Simulation summary

Compound, Space group, Case, Theory, Remark, Result, experimental value
MoPt2 (001) surface, Immm, 8.3 Å film, DFT (PBEsol), -, E_vac − EF 5.52 eV, -
Au4Al (100) surface, I4/m, 10.8 Å film, r2SCAN+SOC, -, DOS near EF (about ±0.2 eV) 0.288 states/eV per atom, -
Fe3Ga2Si4, Cmcm, -, optPBE-vdW, doubtful: it includes the strain energy of another functional's geometry, heat of formation -0.22 eV atom⁻¹, -
AuNiSb (110) surface, F-43m, 4.2 Å film, DFT (PBEsol), -, E_vac − EF 4.75 eV, -
Sr2Rh3AgSb4, P-4m2, -, LDA+SOC, -, DOS near EF (about ±0.4 eV) 0.585 states/eV per atom, -
Cd2HgSSe2, P3m1, "substitutional tellurium on the selenium site (next to 1 Cd and 3 Hg), 1 in 8", HSE06 hybrid DFT, -, theoretical width of the largest electronic gap close to EF 0.750 eV; theoretical energy gap between occupied and unoccupied states 0.750 eV, -
Hf2GaC, R3m, "neutral Hf-on-Ga antisite, 28-atom cell, from the pure elements", HSE06 hybrid DFT, doubtful: it includes the strain energy of another functional's geometry, defect formation energy 2.37 eV, -
WCo2Ni, I4/mmm, -, r2SCAN+rVV10, -, DOS near EF (about ±0.2 eV) 1.037 states/eV per atom; average Fermi velocity 2.415 10⁵ m/s, -
LiYS2, I41/amd, -, HISS, -, theoretical width of the largest electronic gap close to EF 3.427 eV; theoretical energy gap between occupied and unoccupied states 3.427 eV, -
Ta2WCu, P4/mmm, -, r2SCAN+SOC, -, atomic volume 15.9 Å³ per atom, -
PtPd2Ni4 (11-20) surface, R3m, 6.6 Å film, DFT (PBEsol), -, magnetic moment 0.57 μB per atom, -
RbLiTeCl6 (11-20) surface, P312, 9.9 Å film, optB88-vdW, -, ionization energy 6.48 eV, -
AuCoF6, P-1, -, HSE06 hybrid DFT, -, theoretical VBM–CBM gap 3.11 eV, -
Ba2Mn2As2O, C2/m, -, r2SCAN meta-GGA, -, cell length a 12.04 Å; lattice constant b 4.200 Å; lattice parameter c 7.530 Å, -
LaRh2 (10-10) surface, P63/mmc, 4.6 Å film, MACE-MPA-0 (machine-learned potential), -, E_surf 1.26 J/m^2, -
L12 MnNi3, -, -, r2SCAN+rVV10, -, DOS near EF (about ±0.4 eV) 0.670 states/eV per atom; degree of spin polarisation around EF -21.46 %; max. atomic spin moment ms 3.593 μ_B, "ordered moment 3.18 μB (for Mn, ordered alloy, average Mn moment)"
Pt2Ni3Al5, P4/mmm, -, DFT (PBEsol), -, DOS near EF (about ±0.2 eV) 0.391 states/eV per atom, -
La2RuNi3, R-3m, "substitutional calcium on the lanthanum site, 1 in 8", r2SCAN+SOC, -, ΔE_sub 0.56 eV, -
GaGeS3, P-31m, -, DFT-LDA, doubtful: it includes the strain energy of another functional's geometry, heat of formation -0.50 eV atom⁻¹, -
SrZn3 (100) surface, Pmmn, 8.6 Å film, r2SCAN+SOC, -, E_surf 0.85 J/m^2, -
Y4RuCu2Zn, R-3m, -, r2SCAN meta-GGA, -, cell length a 4.914 Å; lattice parameter c 24.01 Å; ρ_calc 6.441 g/cm3; average distance from each atom to its closest neighbor 2.946 Å; minimum distance between any two atoms 2.892 Å, -
Ga3Al5N8, Pm, -, HSEsol, -, theoretical width of the largest electronic gap close to EF 4.568 eV; theoretical energy gap between occupied and unoccupied states 4.568 eV, -
Fe5GaAl4, P4/mmm, "(110) surface, 8.1 Å film", DFT (PBEsol), -, E_vac − EF 4.63 eV, -
Pd6AgSb, P4/mmm, "substitutional lithium on the silver site, 1 in 4", DFT (PBEsol), -, ΔE_sub -0.82 eV, -
W2MoReS8, Imm2, "substitutional antimony on the tungsten site, 1 in 4", r2SCAN+rVV10, -, cell length a 3.287 Å; lattice constant b 24.24 Å; lattice parameter c 5.625 Å; average nearest-neighbor distance at the 6-coordinate dopant site 2.534 Å; lattice volume change on a per-atom basis 3.522 %, -
Ti2NbGe2 (100) surface, P4/mbm, 6.8 Å film, HSEsol, -, DOS near EF (about ±0.2 eV) 0.554 states/eV per atom, -
FeRhCo2, I-4m2, "substitutional nickel on the rhodium site, 1 in 8", SOGGA, -, DOS near EF (about ±0.4 eV) 1.339 states/eV per atom; degree of spin polarisation around EF -28.56 %; net magnetic moment of the simulation cell (spin only) 53.25 μ_B; max. atomic spin moment ms 2.698 μ_B, -
Hf3MnIr2 (110) surface, P4/mmm, 9.2 Å film, mBEEF, -, DOS near EF (about ±0.2 eV) 0.481 states/eV per atom; degree of spin polarisation around EF -17.83 %; max. atomic spin moment ms 3.771 μ_B, -
Ti2Co, Fd-3m, "Zr substituting for Ti (6-fold site), 1 in 16", DFT-LDA, -, DOS near EF (about ±0.4 eV) 1.196 states/eV per atom, -
TaRu5Si4, P4/mmm, "(110) surface, 4.1 Å film", r2SCAN meta-GGA, -, DOS near EF (about ±0.2 eV) 0.790 states/eV per atom, -
Mg3S2Se, Cc, "neutral Mg vacancy (site 2 of 3), 72-atom cell", HSE06 hybrid DFT, -, theoretical width of the largest electronic gap close to EF 2.811 eV; net magnetic moment of the simulation cell (spin only) 2 μ_B; max. atomic spin moment ms 0.546 μ_B, -
manganous carbonate, P2/c, "neutral manganese vacancy defect, 40-atom cell, from the pure elements", r2SCAN meta-GGA, not the ground state, defect formation energy 4.24 eV, -